First-principles data

SrCaLaBiO6 (Pc), (010) surface by r2SCAN (remark: with the H2O split) -> adsorption energy of H2O on a metal or metalloid ion -1.97 eV, adsorption energy of CO on a metal or metalloid ion less that of H2O 1.63 eV
(120)-oriented orthorhombic CaVO₃ surface (Pnma) by r2SCAN+U -> adsorption energy of H2O on a metal or metalloid ion -1.07 eV, adsorption energy of NH3 on a metal or metalloid ion -0.97 eV, adsorption energy of H2O on a metal or metalloid ion less that of NH3 -0.10 eV
KNd(SO4)2 (C2/m), (110) surface by r2SCAN -> adsorption energy of H2O on a metal or metalloid ion -1.00 eV, adsorption energy of NH3 on a metal or metalloid ion -1.06 eV, adsorption energy of H2O on a metal or metalloid ion less that of NH3 0.06 eV
(001)-oriented inverse trirutile Cr₂WO₆ surface, on: cation by r2SCAN+U -> adsorption energy of H2O on a metal or metalloid ion -1.45 eV, adsorption energy of NH3 on a metal or metalloid ion -1.43 eV, adsorption energy of H2O on a metal or metalloid ion less that of NH3 -0.02 eV
(100)-oriented trirutile-type magnesium tantalate surface by r2SCAN -> adsorption energy of H2O on a metal or metalloid ion -1.45 eV, adsorption energy of NH3 on a metal or metalloid ion -1.63 eV, adsorption energy of H2O on a metal or metalloid ion less that of NH3 0.18 eV
PbMgCdO4 (Imma), (121) surface, on: cation by r2SCAN (remark: with the H2O split) -> adsorption energy of H2O on a metal or metalloid ion -2.37 eV
(111)-oriented In₃VO₆ surface (Ia3̄), on: cation, u: V 3 by r2SCAN+U with 3 eV on V (remark: with the H2O split) -> adsorption energy of H2O on a metal or metalloid ion -1.93 eV
(100)-oriented manganese aluminate spinel surface (Fd3̄m) by r2SCAN+U -> adsorption energy of H2O on a metal or metalloid ion -0.73 eV, adsorption energy of NH3 on a metal or metalloid ion -0.92 eV, adsorption energy of H2O on a metal or metalloid ion less that of NH3 0.19 eV
(101̄)-oriented X2-scandium oxyorthosilicate surface by r2SCAN -> adsorption energy of H2O on a metal or metalloid ion -1.16 eV, adsorption energy of CO on a metal or metalloid ion -0.45 eV, adsorption energy of CO on a metal or metalloid ion less that of H2O 0.71 eV
SrNd2BeO5 (Pna21), (210) surface by r2SCAN (remark: with the H2O split) -> adsorption energy of H2O on a metal or metalloid ion -2.68 eV
(010)-oriented Ba₂Ti₁₃O₂₂ surface (Cc) by r2SCAN+U (remark: with the H2O split) -> adsorption energy of H2O on a metal or metalloid ion -1.53 eV, adsorption energy of H2O on a metal or metalloid ion less that of NH3 -0.18 eV
(011)-oriented KNa₂CrO₄ surface (I4̄2m) by r2SCAN+U -> adsorption energy of H2O on a metal or metalloid ion -0.90 eV, adsorption energy of NH3 on a metal or metalloid ion -0.66 eV, adsorption energy of H2O on a metal or metalloid ion less that of NH3 -0.23 eV
(0001)-oriented LiTaO₂ surface (P6₃/mmc) by r2SCAN (remark: with the H2O split) -> adsorption energy of H2O on a metal or metalloid ion -1.02 eV, adsorption energy of H2O on a metal or metalloid ion less that of NH3 -0.41 eV
(101̄1)-oriented Cs₂Pt(BrO₃)₆ surface (R3̄) by r2SCAN -> adsorption energy of H2O on a metal or metalloid ion -0.52 eV, adsorption energy of CO on a metal or metalloid ion -0.13 eV, adsorption energy of CO on a metal or metalloid ion less that of H2O 0.39 eV
(010)-oriented Sr₂Mn₂O₅ surface (Pbam) by r2SCAN (remark: with the H2O split) -> adsorption energy of H2O on a metal or metalloid ion -1.54 eV, adsorption energy of H2O on a metal or metalloid ion less that of NH3 -0.75 eV
(010)-oriented pyroxene SrCoGe₂O₆ surface by r2SCAN+U -> adsorption energy of H2O on a metal or metalloid ion -1.09 eV, adsorption energy of NH3 on a metal or metalloid ion -1.01 eV, adsorption energy of H2O on a metal or metalloid ion less that of NH3 -0.08 eV